First-principles data

At the r²SCAN level, an isolated 0.57 nm thick (001) slab of tantalum phosphide (space group I41md) (asymmetric slab of 4 atomic layers, ordered F adlayer (9 atoms/nm²) on the Ta-terminated top surface, 300 K, transport along the lower-conductivity in-plane <100> direction) (remark: not checked against measurements; for the clean film: magnetic here, unlike the bulk, perhaps spuriously; for the clean film: functionals differ widely on its moments) shows a ballistic conductance ratio G/G_clean (same crystallographic direction) of 0.819.